{"compound": "Hf3Ru2Pd", "space_group": "P4/mmm, tetragonal", "method": "r2SCAN+rVV10", "ΔHf [eV per atom]": -0.76}